DFT results

- ordered Ga0.5Al0.5P in R3m, No. 160, lattice parameters set to GaAlAs2 values: DFT (PBEsol) elastic constant C33 114.5 GPa, elastic constant C44 39.25 GPa, Poisson's ratio (Hill average) 0.141, longitudinal speed of sound in a polycrystal 6.057 km/s, transverse speed of sound in a polycrystal 3.918 km/s, elastic Debye temperature 447.9 K
- AlAsIn2P2 in I-4m2, No. 119: DFT (PBEsol) elastic constant C33 95.26 GPa, elastic constant C44 43.39 GPa, Poisson's ratio (Hill average) 0.291, Vickers hardness (empirical estimate) 5.044 GPa, longitudinal speed of sound in a polycrystal 5.047 km/s, transverse speed of sound in a polycrystal 2.738 km/s
- HfPtS4 (hafnium platinum sulfide) in P3m1, No. 156, lattice parameters set to HfSnS4 values: rev-vdW-DF2 elastic constant C33 9.90 GPa, elastic constant C44 4.67 GPa, Poisson's ratio (Hill average) 0.186
- SSeSi in P3m1, No. 156: optB88-vdW elastic constant C33 37.14 GPa, elastic constant C44 10.28 GPa
- MgZn2S3 (magnesium zinc sulfide) in P3m1, No. 156: DFT (r2SCAN) elastic constant C33 131.8 GPa, elastic constant C44 23.64 GPa, Poisson's ratio (Hill average) 0.320, longitudinal speed of sound in a polycrystal 5.707 km/s, transverse speed of sound in a polycrystal 2.934 km/s, elastic Debye temperature 357.5 K
- wurtzite BeS: DFT (r2SCAN) elastic constant C33 224.7 GPa, elastic constant C44 57.30 GPa
- Sc2GaN3 (scandium gallium nitride) in P3m1, No. 156, lattice parameters set to In2GaN3 values: DFT (PBEsol) elastic constant C33 181.6 GPa, elastic constant C44 49.25 GPa, Poisson's ratio (Hill average) 0.292, longitudinal speed of sound in a polycrystal 7.003 km/s, transverse speed of sound in a polycrystal 3.795 km/s, elastic Debye temperature 521.8 K
- ordered Sn0.0625Si0.4375Ge0.5 in P-4m2, No. 115: DFT (PBEsol) elastic constant C33 129.2 GPa, elastic constant C44 62.41 GPa, Poisson's ratio (Hill average) 0.226, Vickers hardness (empirical estimate) 7.868 GPa, longitudinal speed of sound in a polycrystal 5.929 km/s, transverse speed of sound in a polycrystal 3.528 km/s